## Ti2ZnGa3 (Cmmm)
r2SCAN results
unscreened plasma energy of free electrons: 4.46 eV
least unscreened plasma energy over polarisations: 3.77 eV
lowest plasmon: 15.77 eV
sunlight absorbed by an opaque piece: 46 %
daylight through a 10 nm film: 23 %
width of hyperbolic range: 0.00 eV